Compound & Space group & Case & Theory & Remark & Principal value of A(⁶⁹Ga) closest to zero [MHz] & Gallium-69 hyperfine parameter along the principal axis of second-strongest coupling [MHz] & ⁶⁹Ga principal hyperfine coupling constant (largest in magnitude) [MHz] \\
\hline
wurtzite GaN & P63mc & interstitial Ir, charge 0, spin 1/2, about Cs symmetry, nucleus: Ga with 2 N at 1.85 to 1.88 Å and 1 Ir at 2.21 Å, 2.21 Å from the atom with the most spin & HSE06 & the isotropic part lacks core polarization & -40.3 & -42.6 & -44.9 \\
zinc-blende GaP & F-43m, cubic & Mg–vacancy complex (Mg_Ga–V_P), charge +1, spin 1/2, about C3v symmetry, nucleus: Ga with 4 P at 2.36 to 2.39 Å, 3.66 Å from the atom with the most spin, mean of 6 alike & HSE06 & this charge is never the stable one; the isotropic part lacks core polarization & 24.2 & 24.7 & 30.0 \\